DFT results

RPBE//rev-vdW-DF2 gives the formation of CH₃C(CH₃)OH* and H* from CH₃CH(CH₃)OH* on the Ir(111) slab with EtCp preadsorbed at a surface density of 1.9 nm⁻² (slab area 1.61 × 10⁻¹⁴ cm² per cell) (remark: it binds differently on the clean surface; the clean surface's cell may differ in width) a transition-state energy relative to that on the clean surface, both referenced to the gas phase of 0.10 eV.
r2SCAN+rVV10//rev-vdW-DF2 gives dissociation of adsorbed Ru(acac)2(CO)₂ into Ru(acac)(CO)₂* and acac* on ruthenium(0001) bearing an H precoverage of 5.0 nm⁻² (1.59 nm² cell, acac: acetylacetonate) (remark: the same calculation in rev-vdW-DF2 missed its lab check on clean surfaces' barriers; the search may have missed a lower arrangement of the layer; DFT didn't follow the whole path; the clean surface's value is doubtful) a transition-state energy relative to that on the clean surface, both referenced to the gas phase of 0.19 eV.
RPBE//rev-vdW-DF2 gives the elementary step Rh(acac)(CO)₂* → Rh(CH₃C(O)CHC(CH₂)O)(CO)₂* + H* on CH₃-precovered Rh(211) (5.6 CH₃/nm²) (1.78 nm² cell, acac: acetylacetonate) (remark: it binds differently on the clean surface) a transition-state energy relative to that on the clean surface, both referenced to the gas phase of 2.66 eV.
rev-vdW-DF2 predicts that MoO₂I₂* + B* → MoO₂I* + BI* over Mo(321) at an B precoverage of 16.2 per nm² (slab area 1.11 × 10⁻¹⁴ cm² per cell) (remark: this method missed its lab check on clean surfaces' barriers; the search may have missed a lower arrangement of the layer; the clean surface's value is doubtful) has a transition-state energy relative to that on the clean surface, both referenced to the gas phase of 3.77 eV.